Relaxed structures from a DFT study of the etch step (*Ge)SiCl3 + HF(g) + H2O(g) → *GeH + H2O(g) + SiCl3F(g) (HF breaking the last Si-Ge back bond, with H2O as the proton's relay) on Ge(111), with one H on each top Ge atom

They can include metastable forms, forms that only their symmetry keeps from distorting, and reference structures, such as a clean host or a free molecule. Many lattices were held, and may come from another functional. Learned potentials proposed many of the starting structures, and made any amorphous part.

A slab (3 Cl, 54 Ge, 17 H and 1 Si atoms), relaxed in r2SCAN+rVV10 with the first 27 atoms held:
75
Lattice="11.9997 0 0 -5.9999 10.3921 0 0 0 30" pbc="T T F"
H 0 0 6
H 4 0 6
H 8 0 6
H -2 3.464 6
H 2 3.464 6
H 6 3.464 6
H -4 6.928 6
H 0 6.928 6
H 4 6.928 6
Ge 0 0 7.541
Ge 4 0 7.541
Ge 8 0 7.541
Ge -2 3.464 7.541
Ge 2 3.464 7.541
Ge 6 3.464 7.541
Ge -4 6.928 7.541
Ge 0 6.928 7.541
Ge 4 6.928 7.541
Ge 0 2.309 8.358
Ge 4 2.309 8.358
Ge 8 2.309 8.358
Ge -2 5.773 8.358
Ge 2 5.773 8.358
Ge 6 5.773 8.358
Ge -4 9.237 8.358
Ge 0 9.237 8.358
Ge 4 9.237 8.358
Ge -0.002 2.309 10.795
Ge 4 2.313 10.791
Ge 8.001 2.31 10.796
Ge -2.001 5.77 10.796
Ge 1.999 5.774 10.802
Ge 5.999 5.771 10.802
Ge -4.002 9.235 10.791
Ge 0.007 9.236 10.791
Ge 4.003 9.236 10.802
Ge 2.003 1.154 11.596
Ge 6 1.153 11.596
Ge 10.001 1.153 11.622
Ge 0 4.617 11.62
Ge 3.998 4.618 11.627
Ge 8 4.617 11.624
Ge -1.996 8.084 11.594
Ge 2.005 8.082 11.627
Ge 6.003 8.078 11.625
Ge 2.006 1.152 14.027
Ge 5.998 1.152 14.027
Ge -1.994 8.087 14.026
Ge 10.003 1.153 14.068
Ge 0.003 4.618 14.066
Ge 4.002 4.603 14.079
Ge 8.004 4.619 14.07
Ge 1.994 8.091 14.08
Ge 6.019 8.087 14.077
Ge 0.016 0.011 14.844
Ge 4.003 -0.001 14.823
Ge 7.991 0.015 14.846
Ge 1.996 3.444 14.844
Ge 6.011 3.445 14.844
Ge -3.973 6.93 14.846
Ge -0.011 6.93 14.844
Ge 4.007 6.926 14.844
Ge -1.995 3.462 14.852
H 0.071 0.044 16.389
H 7.945 0.048 16.392
H 1.994 3.382 16.389
H 6.017 3.381 16.389
H -1.989 3.462 16.402
H -3.912 6.956 16.391
H -0.063 6.954 16.389
H -1.992 10.39 16.373
Si 4.016 6.926 17.218
Cl 2.374 5.968 17.979
Cl 5.67 5.978 17.969
Cl 4.014 8.829 17.975

A slab (3 Cl, 1 F, 54 Ge, 20 H, 1 O and 1 Si atoms), relaxed in r2SCAN+rVV10 with the first 27 atoms held:
80
Lattice="11.9997 0 0 -5.9999 10.3921 0 0 0 30" pbc="T T F"
H 0 0 6
H 4 0 6
H 8 0 6
H -2 3.464 6
H 2 3.464 6
H 6 3.464 6
H -4 6.928 6
H 0 6.928 6
H 4 6.928 6
Ge 0 0 7.541
Ge 4 0 7.541
Ge 8 0 7.541
Ge -2 3.464 7.541
Ge 2 3.464 7.541
Ge 6 3.464 7.541
Ge -4 6.928 7.541
Ge 0 6.928 7.541
Ge 4 6.928 7.541
Ge 0 2.309 8.358
Ge 4 2.309 8.358
Ge 8 2.309 8.358
Ge -2 5.773 8.358
Ge 2 5.773 8.358
Ge 6 5.773 8.358
Ge -4 9.237 8.358
Ge 0 9.237 8.358
Ge 4 9.237 8.358
Ge -0.003 2.31 10.785
Ge 4.004 2.311 10.793
Ge 7.999 2.308 10.796
Ge -2 5.775 10.795
Ge 2.001 5.779 10.803
Ge 6 5.773 10.802
Ge -4 9.236 10.793
Ge 0.004 9.238 10.798
Ge 3.995 9.237 10.804
Ge 2 1.156 11.582
Ge 6 1.152 11.617
Ge 10.003 1.156 11.614
Ge 0.002 4.615 11.601
Ge 4.001 4.619 11.626
Ge 8.001 4.617 11.618
Ge -1.996 8.086 11.611
Ge 6 8.083 11.625
Ge 1.999 8.085 11.651
Ge 2.005 1.155 14.006
Ge 0.003 4.616 14.034
Ge 6.003 1.15 14.057
Ge 9.995 1.152 14.053
Ge 4.002 4.604 14.079
Ge 8.005 4.605 14.065
Ge -1.986 8.094 14.052
Ge 1.983 8.103 14.113
Ge 6.004 8.096 14.08
Ge 0.015 0.024 14.833
Ge 3.991 0.015 14.831
Ge 1.99 3.445 14.829
Ge -1.985 3.459 14.837
Ge -3.982 6.925 14.82
Ge 8.001 0.028 14.882
Ge 6.008 3.449 14.854
Ge -0.012 6.906 14.852
Ge 3.999 6.926 14.851
H 0.075 0.059 16.379
H 3.913 0.062 16.374
H 8.03 0.118 16.415
H 1.975 3.38 16.374
H 6.021 3.405 16.399
H -1.971 3.464 16.387
H -0.08 6.807 16.388
H -3.945 6.925 16.378
Si 4.005 6.938 17.225
F 0.084 9.219 17.276
H -2.521 7.585 17.434
H -0.699 8.777 17.607
Cl 2.369 5.973 17.983
Cl 5.67 5.999 17.979
Cl 4.006 8.842 17.972
O -2.03 8.055 18.124
H -2.667 8.668 18.507

A slab (3 Cl, 1 F, 54 Ge, 20 H, 1 O and 1 Si atoms), relaxed in r2SCAN+rVV10 with the first 27 atoms held:
80
Lattice="11.9997 0 0 -5.9999 10.3921 0 0 0 30" pbc="T T F"
H 0 0 6
H 4 0 6
H 8 0 6
H -2 3.464 6
H 2 3.464 6
H 6 3.464 6
H -4 6.928 6
H 0 6.928 6
H 4 6.928 6
Ge 0 0 7.541
Ge 4 0 7.541
Ge 8 0 7.541
Ge -2 3.464 7.541
Ge 2 3.464 7.541
Ge 6 3.464 7.541
Ge -4 6.928 7.541
Ge 0 6.928 7.541
Ge 4 6.928 7.541
Ge 0 2.309 8.358
Ge 4 2.309 8.358
Ge 8 2.309 8.358
Ge -2 5.773 8.358
Ge 2 5.773 8.358
Ge 6 5.773 8.358
Ge -4 9.237 8.358
Ge 0 9.237 8.358
Ge 4 9.237 8.358
Ge 0 2.308 10.797
Ge 3.985 2.327 10.794
Ge 8 2.309 10.79
Ge -2.002 5.77 10.795
Ge 2.01 5.768 10.807
Ge 5.995 5.773 10.804
Ge -4.013 9.237 10.797
Ge -0.003 9.228 10.787
Ge 4.003 9.233 10.801
Ge 2.001 1.154 11.62
Ge 5.987 1.151 11.556
Ge 9.999 1.151 11.612
Ge 0.004 4.618 11.617
Ge 7.999 4.616 11.614
Ge -2.008 8.082 11.595
Ge 2.001 8.08 11.62
Ge 5.997 8.077 11.644
Ge 4.008 4.624 11.67
Ge 5.978 1.152 13.972
Ge -2.032 8.085 14.031
Ge 1.991 1.16 14.065
Ge 10.029 1.163 14.058
Ge 0.023 4.587 14.065
Ge 4.035 4.627 14.138
Ge 8.005 4.61 14.055
Ge 2.057 8.067 14.074
Ge 5.983 8.074 14.098
Ge 7.985 0.024 14.745
Ge 4.003 -0.001 14.82
Ge 6.036 3.413 14.844
Ge -1.994 3.467 14.85
Ge -0.005 6.932 14.751
Ge 2.028 3.459 14.885
Ge 7.996 6.912 14.856
Ge -5.993 10.387 14.875
Ge 4.018 6.916 15
H 7.905 0.159 16.313
H -0.072 6.929 16.335
H 0.008 0.047 16.417
H 6.14 3.243 16.372
H 1.977 3.438 16.43
H -1.983 3.454 16.398
H -3.943 6.901 16.401
H -1.944 10.383 16.372
H 0.316 8.217 17.074
F 3.447 8.749 17.147
H 1.305 9.486 17.16
Si 4.137 7.231 17.4
Cl 4.788 5.169 17.705
O 0.765 8.843 17.714
H 1.448 8.225 18.212
Cl 5.83 8.05 18.273
Cl 2.508 6.864 18.823

A slab (3 Cl, 1 F, 54 Ge, 20 H, 1 O and 1 Si atoms), relaxed in r2SCAN+rVV10 with the first 27 atoms held:
80
Lattice="11.9997 0 0 -5.9999 10.3921 0 0 0 30" pbc="T T F"
H 0 0 6
H 4 0 6
H 8 0 6
H -2 3.464 6
H 2 3.464 6
H 6 3.464 6
H -4 6.928 6
H 0 6.928 6
H 4 6.928 6
Ge 0 0 7.541
Ge 4 0 7.541
Ge 8 0 7.541
Ge -2 3.464 7.541
Ge 2 3.464 7.541
Ge 6 3.464 7.541
Ge -4 6.928 7.541
Ge 0 6.928 7.541
Ge 4 6.928 7.541
Ge 0 2.309 8.358
Ge 4 2.309 8.358
Ge 8 2.309 8.358
Ge -2 5.773 8.358
Ge 2 5.773 8.358
Ge 6 5.773 8.358
Ge -4 9.237 8.358
Ge 0 9.237 8.358
Ge 4 9.237 8.358
Ge 0.001 2.31 10.796
Ge 3.999 2.308 10.793
Ge 7.998 2.31 10.795
Ge -2.001 5.774 10.797
Ge 1.998 5.773 10.798
Ge 5.998 5.776 10.799
Ge -4.001 9.235 10.798
Ge 0.001 9.234 10.794
Ge 4 9.235 10.8
Ge 6 1.15 11.607
Ge 2.003 1.152 11.613
Ge 10 1.155 11.608
Ge -0.001 4.619 11.619
Ge 4 4.616 11.613
Ge 7.999 4.619 11.614
Ge -1.997 8.083 11.615
Ge 2.001 8.081 11.624
Ge 6.001 8.083 11.631
Ge 5.995 1.151 14.046
Ge 10.006 1.161 14.049
Ge 2.007 1.158 14.055
Ge 0.005 4.622 14.065
Ge 4.001 4.619 14.054
Ge 8.002 4.617 14.056
Ge -1.992 8.08 14.057
Ge 2.008 8.069 14.073
Ge 6.001 8.084 14.08
Ge 0.005 0.011 14.84
Ge 8.004 0.003 14.818
Ge -1.996 3.466 14.843
Ge 2.007 3.464 14.846
Ge 6.003 3.456 14.831
Ge -3.989 6.925 14.841
Ge -1.998 10.387 14.847
Ge 0.003 6.927 14.863
Ge 4.011 6.917 14.857
H 0 0.059 16.387
H 7.996 0.054 16.376
H 6.008 3.413 16.379
H 2.015 3.463 16.397
H 9.999 3.459 16.395
H -3.942 6.912 16.39
H -0.002 6.932 16.413
H 3.994 6.899 16.393
H -1.984 10.383 16.399
H 2.329 8.986 17.57
F 5.965 8.249 17.814
O 2.463 8.294 18.23
Cl 6.165 5.418 18.525
H 3.228 8.591 18.733
Si 6.431 7.347 19.022
Cl -3.633 7.736 19.401
Cl 5.271 7.843 20.6

A slab (3 Cl, 1 F, 54 Ge, 20 H, 1 O and 1 Si atoms), relaxed in r2SCAN+rVV10 with the first 27 atoms held:
80
Lattice="11.9997 0 0 -5.9999 10.3921 0 0 0 30" pbc="T T F"
H 0 0 6
H 4 0 6
H 8 0 6
H -2 3.464 6
H 2 3.464 6
H 6 3.464 6
H -4 6.928 6
H 0 6.928 6
H 4 6.928 6
Ge 0 0 7.541
Ge 4 0 7.541
Ge 8 0 7.541
Ge -2 3.464 7.541
Ge 2 3.464 7.541
Ge 6 3.464 7.541
Ge -4 6.928 7.541
Ge 0 6.928 7.541
Ge 4 6.928 7.541
Ge 0 2.309 8.358
Ge 4 2.309 8.358
Ge 8 2.309 8.358
Ge -2 5.773 8.358
Ge 2 5.773 8.358
Ge 6 5.773 8.358
Ge -4 9.237 8.358
Ge 0 9.237 8.358
Ge 4 9.237 8.358
Ge -0.004 2.311 10.794
Ge 4.001 2.31 10.789
Ge 8.001 2.308 10.79
Ge -1.998 5.775 10.799
Ge 1.999 5.771 10.802
Ge 6.001 5.772 10.801
Ge -3.997 9.23 10.795
Ge -0.004 9.229 10.794
Ge 3.996 9.234 10.802
Ge 6.001 1.149 11.59
Ge 2.001 1.152 11.585
Ge 9.999 1.151 11.619
Ge 0.001 4.616 11.622
Ge 4.002 4.617 11.623
Ge 8.004 4.613 11.611
Ge -1.999 8.081 11.633
Ge 1.999 8.079 11.626
Ge 5.999 8.082 11.623
Ge 2.018 1.158 14.012
Ge 5.998 1.152 14.02
Ge 8.006 4.612 14.05
Ge 9.994 1.156 14.066
Ge 0.003 4.626 14.068
Ge 4.006 4.596 14.077
Ge -1.992 8.091 14.08
Ge 1.98 8.087 14.079
Ge 6.023 8.079 14.077
Ge 0.021 0.017 14.815
Ge 4.005 0.015 14.838
Ge 7.987 0.011 14.847
Ge 1.995 3.446 14.841
Ge 6.019 3.444 14.839
Ge -1.993 3.465 14.848
Ge -3.976 6.91 14.844
Ge 4.002 6.925 14.83
Ge -0.01 6.925 14.882
H 7.94 0.049 16.392
H 0.074 0.079 16.369
H 4.002 0.089 16.381
H 1.998 3.375 16.387
H 6.031 3.386 16.385
H -2.001 3.464 16.398
H -0.02 6.927 16.421
H 8.034 6.866 16.382
Si 4.003 6.934 17.205
F -2.041 8.166 17.6
H -4.856 9.487 17.716
H -2.913 8.453 17.873
Cl 2.381 5.986 18.002
Cl 5.676 6.006 17.987
Cl 4.039 8.846 17.957
O -4.391 8.879 18.306
H 7.023 8.112 18.381

A slab (3 Cl, 1 F, 54 Ge, 20 H, 1 O and 1 Si atoms), relaxed in r2SCAN+rVV10 with the first 27 atoms held:
80
Lattice="11.9997 0 0 -5.9999 10.3921 0 0 0 30" pbc="T T F"
H 0 0 6
H 4 0 6
H 8 0 6
H -2 3.464 6
H 2 3.464 6
H 6 3.464 6
H -4 6.928 6
H 0 6.928 6
H 4 6.928 6
Ge 0 0 7.541
Ge 4 0 7.541
Ge 8 0 7.541
Ge -2 3.464 7.541
Ge 2 3.464 7.541
Ge 6 3.464 7.541
Ge -4 6.928 7.541
Ge 0 6.928 7.541
Ge 4 6.928 7.541
Ge 0 2.309 8.358
Ge 4 2.309 8.358
Ge 8 2.309 8.358
Ge -2 5.773 8.358
Ge 2 5.773 8.358
Ge 6 5.773 8.358
Ge -4 9.237 8.358
Ge 0 9.237 8.358
Ge 4 9.237 8.358
Ge 0.005 2.316 10.797
Ge 3.993 2.316 10.791
Ge 8.007 2.314 10.783
Ge -1.996 5.781 10.797
Ge 2 5.782 10.8
Ge 6.003 5.779 10.803
Ge -4 9.238 10.799
Ge 0.001 9.241 10.792
Ge 4.009 9.24 10.803
Ge 2.001 1.152 11.619
Ge 6.004 1.165 11.574
Ge 10.004 1.16 11.607
Ge 0.004 4.625 11.622
Ge 4.001 4.625 11.618
Ge 8.006 4.618 11.604
Ge -1.997 8.09 11.619
Ge 2.006 8.092 11.621
Ge 6.007 8.084 11.65
Ge 5.997 1.157 13.993
Ge 10.006 1.154 14.044
Ge 8.005 4.622 14.038
Ge 2.014 1.14 14.061
Ge 0.002 4.619 14.068
Ge 4.001 4.591 14.071
Ge -1.997 8.099 14.062
Ge 1.984 8.099 14.074
Ge 6.037 8.092 14.116
Ge 4.033 0.015 14.846
Ge 7.989 0.031 14.822
Ge 1.993 3.44 14.846
Ge 6.021 3.444 14.825
Ge 9.997 3.461 14.832
Ge -0.012 6.929 14.85
Ge 4.001 6.922 14.816
Ge 0.002 0.025 14.869
Ge -3.961 6.907 14.87
H -0.046 0.108 16.409
H 4.147 0.078 16.38
H 7.931 0.08 16.368
H 1.996 3.386 16.391
H 6.031 3.388 16.373
H 9.989 3.462 16.383
H -3.898 6.81 16.405
H -0.04 6.95 16.397
F -3.855 9.258 17.144
Si 3.946 6.884 17.189
Cl 2.36 5.858 17.974
Cl 5.643 6.05 18.008
Cl 3.811 8.799 17.98
H -4.349 9.183 17.97
H 5.891 8.969 18.998
O -5.18 9.001 19.271
H 6.991 8.123 19.629

A slab (3 Cl, 1 F, 54 Ge, 20 H, 1 O and 1 Si atoms), relaxed in r2SCAN+rVV10 with the first 27 atoms held:
80
Lattice="11.9997 0 0 -5.9999 10.3921 0 0 0 30" pbc="T T F"
H 0 0 6
H 4 0 6
H 8 0 6
H -2 3.464 6
H 2 3.464 6
H 6 3.464 6
H -4 6.928 6
H 0 6.928 6
H 4 6.928 6
Ge 0 0 7.541
Ge 4 0 7.541
Ge 8 0 7.541
Ge -2 3.464 7.541
Ge 2 3.464 7.541
Ge 6 3.464 7.541
Ge -4 6.928 7.541
Ge 0 6.928 7.541
Ge 4 6.928 7.541
Ge 0 2.309 8.358
Ge 4 2.309 8.358
Ge 8 2.309 8.358
Ge -2 5.773 8.358
Ge 2 5.773 8.358
Ge 6 5.773 8.358
Ge -4 9.237 8.358
Ge 0 9.237 8.358
Ge 4 9.237 8.358
Ge -0.004 2.309 10.785
Ge 4.003 2.308 10.792
Ge 7.998 2.308 10.796
Ge -2.001 5.773 10.795
Ge 2.001 5.778 10.803
Ge 5.999 5.772 10.802
Ge -4.002 9.232 10.793
Ge 0.007 9.236 10.797
Ge 3.993 9.236 10.803
Ge 1.998 1.154 11.581
Ge 6 1.15 11.617
Ge 10.003 1.155 11.611
Ge 0.002 4.613 11.601
Ge 4.001 4.616 11.623
Ge 8.001 4.617 11.621
Ge -1.994 8.085 11.608
Ge 5.997 8.082 11.623
Ge 2 8.082 11.651
Ge 2.008 1.151 14.005
Ge 0.004 4.614 14.035
Ge -1.981 8.093 14.049
Ge 6.006 1.145 14.057
Ge 10 1.152 14.051
Ge 4.002 4.599 14.076
Ge 8.006 4.604 14.067
Ge 1.987 8.098 14.111
Ge 6.006 8.095 14.077
Ge 0.018 0.022 14.834
Ge 3.994 0.012 14.832
Ge 1.991 3.441 14.829
Ge -1.983 3.458 14.838
Ge -3.979 6.927 14.816
Ge 4.003 6.921 14.849
Ge 8.007 0.025 14.879
Ge 6.009 3.445 14.852
Ge -0.007 6.903 14.85
H 0.075 0.057 16.379
H 3.914 0.053 16.375
H 8.037 0.115 16.413
H 1.977 3.377 16.374
H 6.019 3.4 16.398
H -1.972 3.464 16.389
H -0.066 6.807 16.386
H -3.944 6.938 16.376
Si 4.005 6.928 17.223
F 0.08 9.225 17.289
H -2.557 7.606 17.424
H -0.678 8.737 17.61
Cl 2.37 5.961 17.982
Cl 5.669 5.992 17.984
Cl 4 8.83 17.978
O -1.958 7.911 18.122
H -2.517 8.382 18.75

A slab (3 Cl, 1 F, 54 Ge, 20 H, 1 O and 1 Si atoms), relaxed in r2SCAN+rVV10 with the first 27 atoms held:
80
Lattice="11.9997 0 0 -5.9999 10.3921 0 0 0 30" pbc="T T F"
H 0 0 6
H 4 0 6
H 8 0 6
H -2 3.464 6
H 2 3.464 6
H 6 3.464 6
H -4 6.928 6
H 0 6.928 6
H 4 6.928 6
Ge 0 0 7.541
Ge 4 0 7.541
Ge 8 0 7.541
Ge -2 3.464 7.541
Ge 2 3.464 7.541
Ge 6 3.464 7.541
Ge -4 6.928 7.541
Ge 0 6.928 7.541
Ge 4 6.928 7.541
Ge 0 2.309 8.358
Ge 4 2.309 8.358
Ge 8 2.309 8.358
Ge -2 5.773 8.358
Ge 2 5.773 8.358
Ge 6 5.773 8.358
Ge -4 9.237 8.358
Ge 0 9.237 8.358
Ge 4 9.237 8.358
Ge 0.006 2.306 10.797
Ge 4.002 2.314 10.799
Ge 7.999 2.306 10.795
Ge -1.998 5.769 10.783
Ge 2.007 5.771 10.804
Ge 5.998 5.772 10.803
Ge -4.001 9.243 10.792
Ge 0.004 9.243 10.791
Ge 4.002 9.239 10.801
Ge 2.01 1.157 11.624
Ge 6 1.156 11.619
Ge 10.004 1.155 11.618
Ge 0.003 4.618 11.604
Ge 8.005 4.618 11.602
Ge -1.997 8.079 11.574
Ge 2.003 8.082 11.62
Ge 6.004 8.082 11.621
Ge 4.005 4.617 11.652
Ge 0.006 4.613 14.04
Ge 8.002 4.612 14.039
Ge -1.995 8.084 13.995
Ge 2.025 1.15 14.069
Ge 5.991 1.149 14.061
Ge 10.006 1.152 14.063
Ge 4.008 4.589 14.116
Ge 1.982 8.093 14.073
Ge 6.029 8.093 14.074
Ge 0.019 0.015 14.848
Ge 7.996 0.015 14.848
Ge -1.994 3.467 14.828
Ge -3.964 6.918 14.823
Ge -0.023 6.921 14.821
Ge 4.006 6.934 14.823
Ge -1.988 10.356 14.847
Ge 6.035 3.447 14.872
Ge 1.981 3.452 14.87
H 0.051 0.034 16.393
H 7.962 0.04 16.394
H 6.137 3.442 16.409
H -1.993 3.473 16.378
H 1.891 3.455 16.408
H -3.902 6.94 16.369
H -0.075 6.941 16.368
H -1.976 10.235 16.382
F 4.02 2.157 17.236
Si 4.023 6.996 17.197
Cl 5.667 6.041 17.992
Cl 2.362 6.057 18.011
Cl 4.02 8.888 17.974
H 3.971 2.644 18.066
H 3.473 4.315 19.13
O 3.895 3.479 19.382
H 4.783 3.727 19.661
